Q: What does rev-vdW-DF2 give for AlH(EtCp) adsorbed on Al-terminated Ni2Al3(10-11)?
A: The shortest Al-Al bond length at the adsorbate/surface interface is 2.54 Å, the shortest H–Al bond length between adsorbate and surface is 1.71 Å, the longest C–C bond in the adsorbed species is 1.53 Å, the longest aluminum-carbon bond length in the adsorbate is 2.35 Å and the intra-adsorbate Al–H bond length is 1.85 Å.

Q: What does rev-vdW-DF2 give for Al(CH3)2Cl adsorbed on the ZrAl3(110) surface, D0₂₃ structure, Al-terminated (remark: some starts fell apart, so it may be short-lived)?
A: The shortest Al-Al bond length at the adsorbate/surface interface is 2.71 Å, the shortest Al–Zr bond length between adsorbate and surface is 2.90 Å, the shortest C–Al bond length between adsorbate and surface is 2.15 Å, the shortest Cl–Al bond length between adsorbate and surface is 2.38 Å, the longest aluminum-carbon bond length in the adsorbate is 2.29 Å and the intra-adsorbate Al–Cl bond length is 2.40 Å.

Task: estimate the rev-vdW-DF2 result for AlCp adsorbed on Al/Cu-terminated η2-CuAl(001) (axes b < c < a).
Answer: shortest Al-Al bond length at the adsorbate/surface interface 2.65 Å, shortest Al–Cu bond length between adsorbate and surface 2.98 Å, longest aluminum-carbon bond length in the adsorbate 2.48 Å and longest C–C bond in the adsorbed species 1.43 Å

Q: What does rev-vdW-DF2 give for AlH3(N(CH3)3) adsorbed on Al-terminated Al3Ti(110) precovered with 7.1 Br per nm² (1.4 nm² cell) (remark: the surface itself rearranges; an adsorbed state may be short-lived; the layer has a lower arrangement that the search missed; the search may have missed a lower arrangement of the layer; may include a further rebuilding of the surface)?
A: The shortest Al-Al bond length at the adsorbate/surface interface is 2.93 Å, the shortest H–Al bond length between adsorbate and surface is 1.72 Å, the shortest H–Ti bond length between adsorbate and surface is 1.79 Å, the intra-adsorbate Al–N bond length is 2.09 Å, the longest carbon-nitrogen bond length in the adsorbate is 1.50 Å and the longest aluminum-hydrogen bond length in the adsorbate is 1.73 Å.